First-principles data

the reaction CH2OH* → CH2* + OH* on N-terminated ε-TaN(10-11) / harmonic transition-state theory on optB88-vdW//rev-vdW-DF2 (remark: the same calculation in rev-vdW-DF2 missed its lab check on barriers) / log10 k_fwd (s⁻¹) at 200 °C 9.9 / log10 k_fwd (s⁻¹) at 300 °C 10.5 / log10 k_fwd (s⁻¹) at 400 °C 10.9 / log₁₀(k_−1/s⁻¹), reverse step, per site with θ = 1 for each reacting adsorbate, T = 300 °C -9.4
clean W(110), reaction Mo(NMe2)4 → C8H23MoN4* + H* (by C-H scission; Mo(NMe2)4 = tetrakis(dimethylamido)molybdenum) at a full inhibitor layer of acetylacetone (enol) (bound by Hacac → C5H7O2* + ½ H2; 2.7 per nm²), A = 1.48 nm², P = 10 Pa / transition-state theory on optB88-vdW//r2SCAN+rVV10 (remark: not checked against measurements; a product has no bond to the surface, and might desorb; with estimated vibrations) / log10 of the backward rate constant (s⁻¹) at 250 °C 0.2
P21/c ZrO2 with 12.5% of the cations replaced by Cr, charge-balanced by O vacancies at 3.12% site concentration, fully relaxed, single Zr28Cr4O62 SQS / r2SCAN+rVV10 / effective coordination number of chromium 5.4 / average bond length of Cr 1.994 Å / effective coordination number of zirconium 6.6 / average bond length of Zr 2.133 Å / effective coordination number of oxygen 3.3 / average bond length of O 2.115 Å
diamond cubic Si (Fd-3m), vanadium on a lattice site, charge -1, spin 1, about Td symmetry, nucleus: Si with 3 Si at 2.34 Å and 1 V at 2.45 Å, 2.45 Å from the atom with the most spin, mean of 4 alike / PBEsol on HSE06 geometries (remark: the isotropic part lacks core polarization) / ²⁹Si a_iso 37.3 MHz / anisotropic part b of the silicon-29 hyperfine interaction (where A∥ = a + 2b) 1.97 MHz
amorphous Si3N4 bearing 4.3 fluorine atoms and 4.3 NH groups per square nanometer, reaction MoF6 → MoF5* + F* (opening one of the surface's Si-N bonds), A = 1.16 nm², P = 10 Pa / transition-state theory on rev-vdW-DF2//r2SCAN+rVV10 (remark: this method missed its lab check on sticking probabilities; a higher saddle may lie on the way; its edge-sharing tetrahedra may be unusually reactive; no saddle was found; one patch of a glass that a learned potential made; the slab has a lower form) / log10 of the forward rate per site in s⁻¹ at 250 °C, ignoring the reverse reaction 4.2
amorphous InGaZnO_x (In/Ga/Zn molar ratio 2/1/3), Zn atom (bonded to 4 O; 3.38 Å from the defect) at an O vacancy (charge +2; the missing O was bonded to 2 In, 1 Ga and 1 Zn; nearest metals In at 2.4 Å, In at 2.5 Å, Zn at 2.6 Å, Ga at 2.8 Å and Zn at 2.9 Å) / HSE06 on r2SCAN geometries (remark: such values missed their lab check; a learned potential made the glass) / ⁶⁷Zn NMR quadrupolar coupling parameter C_Q 21.7 MHz
the reaction CH3CHCH2* → CH3CHCH* + H* on Ir(111) / harmonic transition-state theory on rev-vdW-DF2 (remark: this method missed its lab check on barriers) / log10 k_fwd (s⁻¹) at 200 °C 11.2 / log10 k_fwd (s⁻¹) at 300 °C 11.4 / log10 k_fwd (s⁻¹) at 400 °C 11.6 / log₁₀(k_−1/s⁻¹), reverse step, per site with θ = 1 for each reacting adsorbate, T = 300 °C 8.5 / base-10 logarithm of the reactive sticking coefficient at 300 °C 0.0
aqueous-phase scission of the indium–phosphorus bond in In(OH)2(H2O)-PH2 (a molecular model for InP) by HCl, 3 additional explicit water molecules, 1 M preassociated etchant, incoming ligand binds to the metal first / ωB97M-V/SMD//B3LYP-D4 (remark: this method missed its lab check; includes the metal's uptake of water; the metal may hold too few waters) / Gibbs free energy of the product complex relative to the separated reactants at 25 °C -45.4 kJ/mol
single Al vacancy at the mixed Al/Hf-terminated HfAl(111) surface (CrB type), without reconstruction, thermodynamically most stable termination / PBEsol (remark: the same calculation in r2SCAN missed its lab check on pure metals' adatoms; the path runs obliquely to this direction) / diffusion barrier Em along [10-1] 1.68 eV / sum of formation and migration energies for diffusion along [10-1], stoichiometric composition at 300 °C 2.61 eV / migration barrier perpendicular to [10-1] 1.68 eV / activation energy Q for diffusion transverse to [10-1], formation plus migration, at exact stoichiometry and 300 °C 2.61 eV
c-In2O3, Ag_i center / DD-RSH-CAM (remark: a lower state may be missing; this method missed its lab check on levels) / emission FWHM at 300 K for electron capture in charge state +2 0.62 eV
α-quartz SiO2 (P3221), Ga on Si's site next to interstitial H, net spin 1 μB at charge -1 and 0 μB at charge -2, in a metastable form at charge -2 / r2SCAN (remark: it has rearranged away from the named sites; one charge is never the lowest (negative U); the pair isn't bound at some charges; such values missed their lab check) / reorganization energy in charge state -1, from the optimized geometry of charge state -2 2.20 eV / dimensionless Huang–Rhys coupling constant S for the defect relaxing in charge state -1 from its charge -2 geometry 99 / effective phonon energy at charge -1, -1/-2 configuration coordinate 20 meV / reorganization energy in charge state -2, from the optimized geometry of charge state -1 1.81 eV / dimensionless Huang–Rhys coupling constant S for the defect relaxing in charge state -2 from its charge -1 geometry 56 / effective phonon energy at charge -2, -1/-2 configuration coordinate 28 meV
the gas-phase reaction Ti(NEt2)4 → Ti(NHEt)(NEt2)3 + C2H4 / transition-state theory on PBE0-D3(BJ) (remark: not checked against measurements) / decadic logarithm of k∞ in s⁻¹ at a temperature of 200 °C -15.5 / decadic logarithm of k∞ in s⁻¹ at a temperature of 300 °C -10.5 / decadic logarithm of k∞ in s⁻¹ at a temperature of 400 °C -6.9
CpTiCl3* + AlH(CH3)2* → CpTiCl2* + AlH(CH3)2Cl* on the Al-terminated γ-TiAl(110) surface / rev-vdW-DF2 (remark: DFT didn't follow the whole path) / Ti–Cl distance in the transition state, breaking bond 2.44 Å / r(Cl···Al) of the newly forming bond in the transition structure 3.48 Å / transition-state imaginary-mode wavenumber with immobile slab atoms, sign dropped 68 cm-1 / total net Bader charge of the adsorbed species in the TS geometry -1.62 e / ZPE difference between transition state and initial state 0.03 eV
amorphous In-Zn oxide (In:Zn = 1:1), Zn atom (neighbours O at 1.95, 1.96, 2.00 and 2.12 Å; nearest metal Zn at 2.82 Å), defect-free, quenched sample 1 / r2SCAN (remark: not checked against measurements; a learned potential made the glass) / initial-state Zn 1s binding energy relative to the average for zinc in the defect-free film 0.22 eV
0.5 ML O(3-fold hollow)/Mo(110)-(2×1), C atom (in C2H5; bonded to 3 H and C) of reacted ZnEt2 (split into C2H5Zn (on Mo) and C2H5 (on Mo)), surface concentration Γ = 0.89 nm⁻² / RPBE ΔSCF on r2SCAN+rVV10 geometries (remark: not checked against measurements; other products may be lower) / C 1s binding energy shift relative to C bonded to 3 H and C in gas-phase diethylzinc, after adding the work function of the adsorbate-free surface -1.27 eV
aqueous [Ni(C2O4)(OH)(H2O)3]⁻, octahedral, triplet, ligand bound by 2 carboxyl O; ligand, in any protonation state: oxalate / B3LYP-D4/C-PCM with no outer waters / maximum harmonic frequency ω_max 3828 cm-1
fluorite CoSi2 Σ11 (113)[1-10] STGB containing Ru substituted for Si, solute coverage of 1.07 nm⁻² / LAK + Landauer transport (remark: the same calculation in r2SCAN missed its lab check on pure metals' clean boundaries; may not be converged) / ΔγGB (specific resistance change from the clean GB) -0.010 fΩ m² / area-specific resistance 2.05 fΩ m² / mean reflection coefficient for electrons 61.9 % / ballistic Landauer conductance per unit area 0.3022 ×10¹⁵ S/m²
hydroxylated (0001) surface of α-Al2O3 with a bridging OH density of 15.3 nm⁻², O atom (in C2H6AlO3; bonded to O and Al; accepting an H bond from O) of the adsorbed product of the step O-AlMe2* + O3 → O-AlMe(OOOMe)* (earlier: AlMe3 monomer binds at O-H and loses Me as CH4), surface concentration Γ = 0.73 nm⁻² / HSE06 ΔSCF on r2SCAN+rVV10 geometries (remark: its lab check passed, but had no case like this; the product may have lower forms) / O 1s core-level binding energy (CLBE, from the surface's pre-adsorption vacuum level, aligned to one measured peak) 535.98 eV / O 1s chemical shift referenced to the substrate's own O 1s line 1.82 eV
cadmoselite (CdSe), W_Cd center / HSE06 (remark: unreliable, as a larger cell changes the relaxation energy greatly) / ⟨ħω⟩ (h⁺ capture, initial q = +1) 22 meV
atomic O adsorbed on bare TiN(111), ending in Ti, at an adsorbate coverage of 1.08 per square nanometre / vdW-DF2 / shortest O-Ti bond length between adsorbate and surface 2.00 Å
gas-phase dissociation HfCp(NMe2)2 → Hf(NMe2)2 + Cp / B2GP-PLYP-D3(BJ)//ωB97X-D3(BJ) (remark: not checked against measurements) / BDE at 0 K 4.32 eV
electron-impact dissociative attachment of CFClBrI gas forming CFBrI and Cl⁻ / r2SCAN-D4//ωB97X-D3(BJ) (remark: not checked against measurements) / reaction threshold energy from thermochemistry at 0 K -0.59 eV
fluorinated wurtzite ZnO(10-10), with 11.9 F per nm², ligand transfer F* + HI → I* + HF, which hands I to a top Zn atom (originally bonded to 4 F and 1 O), 1.34 nm² cell / ωB97M-V//r2SCAN+rVV10 (remark: not checked against measurements; the surface is metastable, as it has a lower form) / adsorption energy before reaction (negative if bound) -0.36 eV / net reaction energy including product desorption, relative to the separated reactants -0.78 eV / ΔE from separated reactants to adsorbed products, prior to desorption -0.98 eV / product desorption energy 0.20 eV
gas-phase dissociation Ge(OEt)⁻ → Ge⁻ + OEt / ωB97M-V//ωB97X-D3(BJ) (remark: not checked against measurements; a structure keeps a stray imaginary mode) / 0 K dissociation energy 3.06 eV
Al(CH3)3/RuAl(100) (Al termination, CH3 precoverage 2.8 nm⁻²), cell cross-section 1.07 nm^2 / optB88-vdW//rev-vdW-DF2 (remark: the same calculation in rev-vdW-DF2 missed its lab check on clean surfaces) / adsorption energy E_ads (negative = bound) -1.60 eV / adsorption energy difference from the bare surface (positive if weaker) -0.13 eV
reaction Me-amd* → CH3NC(CH2)NCH3* + H* on Ru(10-11), Me-amd: N,N'-dimethylacetamidinate / RPBE//rev-vdW-DF2 (remark: not checked against measurements) / surface reaction energy ΔE, each adsorbate in its own cell 0.03 eV
amorphous In-Ga-Zn oxide (In:Ga:Zn = 4:1:1), O atom (bonded to 2 In and 1 Ga; 2.57 Å from the defect) at an O vacancy holding one H (charge +1; as H on metal; the missing O was bonded to 3 In and 1 Zn; nearest metals In at 2.0 Å, In at 2.2 Å, Zn at 2.3 Å, In at 2.4 Å and Zn at 3.2 Å) / r2SCAN (remark: not checked against measurements; a learned potential made the glass; without the cell's charged background, about 0.2 eV higher per unit of positive charge; with the core hole its sign may differ) / initial-state O 1s binding energy relative to the average for oxygen in the defect-free film 0.32 eV / initial-state contribution to the O 1s binding energy shift, referenced to the same atom with no defect present 0.34 eV
a-InGaZnO4 at a low density of 4.75 g/cm³, In atom (bonded to 5 O and 1 H; to 6 O without the defect; 2.20 Å from the defect) at interstitial H (charge -1; as H on metal; nearest metals Zn at 1.7 Å, In at 2.2 Å, In at 2.2 Å, Ga at 2.9 Å and In at 3.3 Å) / r2SCAN (remark: such values missed their lab check, which had only other elements; a learned potential made the glass; usually not the lowest form at this charge; includes a lasting rearrangement of the glass) / ¹¹⁵In nuclear quadrupole coupling constant (C_Q) -227 MHz / asymmetry ηQ of the quadrupole coupling tensor 0.24
shorted parallel-plate capacitor made of (0001)-oriented WZ Al0.67Sc0.33N and (111)-oriented, niobium-terminated NbN electrodes, single-domain film of 8 cation layers, zigzag-chain ordering of the minority cation, abrupt interfaces, rocksalt NbN coherently strained to the film / PBEsol with a finer k-mesh on r2SCAN+rVV10 geometries (remark: the same calculation in HSE06 missed its lab check; the electrode is strained by up to 5.0%; a band edge may be pinned at the Fermi level) / φBn at the interface where P points from the electrode into the film 0.75 eV / Φn (P pointing toward the interface) 0.18 eV / hole barrier height for polarization directed away from the interface 1.88 eV / p-type Schottky barrier with polarisation pointing towards the interface 2.45 eV
bare Cu(111) vs. a-SiO2 (4.1 OH/nm²), initial uptake of MoCl5 after the inhibitor trimethoxy(propyl)silane (100 Pa; a layer with a one-molecule gap in each cell wherever it stays), 10 Pa precursor partial pressure / transition-state theory on r2SCAN+rVV10 (no better than guessing on published processes) (remark: this method missed its lab check on sticking probabilities; first steps on ideal surfaces, not a film's selectivity; one patch of a glass that a learned potential made; the slab has a lower form; this approach missed its lab check on selectivity; uptake on Cu(111) may be too high; uptake on SiO2 may be too low) / base-10 logarithm of the uptake rate on Cu(111) relative to SiO2 at 250 °C 1.0 / base-10 logarithm of the uptake rate on Cu(111) relative to SiO2 at 400 °C 1.8 / base-10 logarithm of the uptake rate on Cu(111) relative to SiO2 at 550 °C 2.2
O vacancy at the 180° domain boundary on the (010) plane in polar Pca2₁ HfO2, Pbca-like wall, tetragonal distortion reversed, polar layers in registry, charge state +2, defect at (0.25, 0.75, 0.25) in the nonpolar parent cell, 3-fold coordinated O site, one defect per 106 Å² of wall area / PBEsol on r2SCAN+rVV10 geometries (remark: not checked against measurements; uncorrected for its images' field, which can attract the wall) / binding energy between defect and domain wall, Eb > 0 for attraction -0.002 eV / absolute difference in defect energy between the two domains 0.001 eV
cubic InP (F-43m), La_In center, charge state 0, 1×10²⁰ defects per cm³ / PBEsol (partly with r2SCAN force constants) + T-matrix and Boltzmann transport (remark: the same calculation in r2SCAN missed its lab check; from a small supercell, whose images affect the defect strongly) / κ_lat(200 K) 22.3 W m-1 K-1 / κ_lat(400 K) 13.0 W m-1 K-1 / κ_lat(600 K) 9.07 W m-1 K-1